DFT results

Compound  Symmetry  measured  Method  Result
Na2Mn2Se3  No. 15  -  hybrid DFT (HSE06)  high-frequency dielectric constant 4.62; RI 2.15; optical birefringence 0.088; below-bandgap Fresnel reflectance 0.133; electronic part of the polarisability (αel) 22.1 Å³ per formula unit
anatase titanium dioxide  -  electronic permittivity = 6.25 (anatase, single crystal, from square of refractive index), refractive index = 2.55 (anatase, in air), size of the birefringence = 0.073 (anatase, at 589 nm)  DFT (r2SCAN)  high-frequency dielectric constant 6.01; lattice contribution to the permittivity ε_latt 41.0; RI 2.45; optical birefringence 0.090; below-bandgap Fresnel reflectance 0.177; electronic part of the polarisability (αel) 5.11 Å³ per formula unit
La2PdO2  No. 139  -  hybrid DFT (HSE06)  high-frequency dielectric constant 15.6; RI 3.95; optical birefringence 1.835; below-bandgap Fresnel reflectance 0.355; electronic part of the polarisability (αel) 20.5 Å³ per formula unit
CaSmCuO3Cl  No. 129  -  hybrid DFT (HSE06)  high-frequency dielectric constant 4.15; RI 2.04; optical birefringence 0.188; below-bandgap Fresnel reflectance 0.117; electronic part of the polarisability (αel) 12.5 Å³ per formula unit
Cu2ZnSiSe4 (copper zinc silicon selenide)  No. 121  -  DFT (r2SCAN)  high-frequency dielectric constant 8.41; lattice contribution to the permittivity ε_latt 2.32; RI 2.90; optical birefringence 0.095; below-bandgap Fresnel reflectance 0.237; electronic part of the polarisability (αel) 28.7 Å³ per formula unit
NiSc7Br12  R-3  -  hybrid DFT (HSE06)  high-frequency dielectric constant 5.88; RI 2.42; optical birefringence 0.255; below-bandgap Fresnel reflectance 0.173; electronic part of the polarisability (αel) 76.5 Å³ per formula unit
Na2AgF4  No. 14  -  r²SCAN and HSE06  high-frequency dielectric constant 2.27; lattice contribution to the permittivity ε_latt 3.16; RI 1.51; optical birefringence 0.126; below-bandgap Fresnel reflectance 0.041; electronic part of the polarisability (αel) 6.74 Å³ per formula unit
ZnCo(PO4)(OH)  No. 2  -  hybrid DFT (HSE06)  high-frequency dielectric constant 2.69; RI 1.64; optical birefringence 0.039; below-bandgap Fresnel reflectance 0.059; electronic part of the polarisability (αel) 9.15 Å³ per formula unit